Computed values

V_Pt (q = 0) in MgPtPdGe in F4̄3m, No. 216 (32-atom cell, μ_i = μ_i(pure element)) was studied in DFT-PBEsol (remark: doubtful), where its formation energy E_f equals 0.78 eV.

Within DFT (LDA), RhNiCu2 in I-4m2 is found to have a total magnetic moment per atom of 0.14 μ_B/atom.